First-principles data

When the etch step (*Si)3SiF + NH3(g) → (*Si)3Si(NH2) + HF(g) (NH3 replacing F) on slab of Si(111) whose top-layer atoms are each capped with one F (1.15 nm² cell) is calculated with transition-state theory on rev-vdW-DF2//r2SCAN+rVV10 (remark: r2SCAN+rVV10 missed its lab check on barriers; the products lie above the transition state), the log10 of the rate of crossing the barrier in s⁻¹ (from the gas at 1 Torr, per free site, 25 °C) is -0.2, the log10 of the rate of crossing the barrier in s⁻¹ (from the gas at 1 Torr, per free site, 250 °C) is 0.5, the log10 of the rate of crossing the barrier in s⁻¹ (from the gas at 1 Torr, per free site, 600 °C) is 1.0, the log10 of the rate constant of crossing the barrier in s⁻¹ (from the adsorbed state, 25 °C) is 5.7, the log10 of the rate constant of crossing the barrier in s⁻¹ (from the adsorbed state, 250 °C) is 8.5 and the log10 of the rate constant of crossing the barrier in s⁻¹ (from the adsorbed state, 600 °C) is 10.1.